First-principles data

r2SCAN with HSE06 band edges gives Cu<sub>i</sub> in β-tellurium trioxide (remark: further charges may be stable) a (+2/+1) thermodynamic transition level below the conduction band edge of 0.43 eV. HSE06 hybrid DFT predicts that Cr<sub>3</sub>S<sub>4</sub> in Fd-3m has a calculated band-gap energy of 0.2 eV. r2SCAN meta-GGA gives alpha-silver metavanadate an O rms displacement from equilibrium along a, ⟨u_a²⟩^(1/2), at 298 K of 0.167 angstrom, a r.m.s. amplitude of vibration of oxygen parallel to the b axis at 298 K of 0.174 angstrom and a 298 K rms displacement ⟨u_c²⟩^(1/2) of oxygen atoms of 0.148 angstrom. r2SCAN with HSE06 band edges predicts that W<sub>Nb</sub> in monoclinic aluminum niobate (remark: further charges may be stable) has a donor ionization energy (+1/0) of 0.91 eV. r2SCAN meta-GGA gives AuIrBa<sub>4</sub> in I4/mcm an electric field gradient asymmetry η at the barium nucleus of 0.89, a zz component of the Ir electric-field-gradient tensor in its principal axis system of -14.8 ×10²¹ V/m² and an electric field gradient asymmetry η at the iridium nucleus of 0.73. r2SCAN meta-GGA gives Sn<sub>2</sub>Ni<sub>6</sub>Ca<sub>3</sub> in Im-3m a mean atomic volume of 17 Å³/atom. r2SCAN shifted to the HSE06 gap predicts that NbZrO<sub>4</sub> in Cmmm has a direct absorption coefficient at 589 nm of 22 per μm. r2SCAN with spin–orbit coupling gives Ga<sub>2</sub>FeSc<sub>6</sub> in P-62m an orbital moment μ<sub>L</sub> of Fe for spins parallel to the c axis of 0.043 Bohr magnetons and an orbital moment per Fe atom (M ∥ a) of 0.043 Bohr magnetons. r2SCAN+rVV10 gives Np<sub>2</sub>CeNa<sub>2</sub>S<sub>6</sub> in C2/m a magnitude of the Ce spin magnetic moment with spin-orbit coupling of 0.64 Bohr magnetons, a magnitude of the Np spin magnetic moment with spin-orbit coupling of 3.28 Bohr magnetons and a total spin moment (SOC included) of 7.73 μB per formula unit. r2SCAN meta-GGA gives IrYBN in P4/nmm a zz component of the B electric-field-gradient tensor in its principal axis system of -0.98 ×10²¹ V/m², an absolute value of eQV_zz/h at the boron nucleus of 0.965 MHz and a highest NQR transition frequency for B of 0.483 MHz. r2SCAN meta-GGA predicts that Os-189 Mossbauer data on OsSrNa<sub>2</sub>O<sub>6</sub> in P2<sub>1</sub>/c has a signed quadrupole coupling constant (QCC) of Os of -3.05 mm/s, a zz component of the Os electric-field-gradient tensor in its principal axis system of -4.28 ×10²¹ V/m² and an electric field gradient asymmetry η at the osmium nucleus of 0.38. r2SCAN with spin–orbit coupling predicts that Fe<sub>4</sub>ScSi<sub>2</sub> in Pnnm has a MAE per unit volume of 0.32 MJ/m³ and an E<sub>MAE</sub> of 0.047 meV per magnetic atom. r2SCAN+U gives RbNa2CrF8 in P-1 a μ<sub>0M</sub> of 0.14 T. r2SCAN with spin–orbit coupling gives free holes in Nb<sub>7</sub>LaO<sub>19</sub> in P321 a Seebeck coefficient at 900 K and a carrier concentration of 1e+18 cm⁻³ of 718 μV/K, a Seebeck coefficient at 900 K and a carrier concentration of 1e+19 cm⁻³ of 520 μV/K, a Seebeck coefficient at 900 K and a carrier concentration of 1e+20 cm⁻³ of 323 μV/K and a Seebeck coefficient at 900 K and a carrier concentration of 1e+21 cm⁻³ of 145 μV/K. r2SCAN+rVV10 predicts that a film of Ni(111) on lithium niobate-structured LiTaO<sub>3</sub>(11−20) (remark: this method failed a lab check: a work of adhesion's change between two substrates) has a W<sub>sep</sub> of 1.26 J/m^2, a work of adhesion (lesser of the work of separation and twice the metal surface energy) of 1.26 J/m^2 and a θ<sub>c</sub> of 119 degrees. r2SCAN meta-GGA gives the a-Ti<sub>0.7</sub>Hf<sub>0.3</sub>O<sub>2</sub>/Ge insulator-semiconductor interface (remark: a learned potential made the glass; this method failed its lab check) a density of the insulating layer of 4.977 g/cm3 and an ion-clamped dielectric constant of the insulator of 4.516.